NbTiGe (I4/mmm)
functional: vdW-DF-cx
energy of formation: -0.57 eV/atom

triclinic BiBr<sub>3</sub>Cl<sub>3</sub>Li<sub>2</sub>Rb (P1, triclinic), (100) biaxial strain, ε = +1%
functional: HSE06 hybrid DFT
calculated band gap: 4.49 eV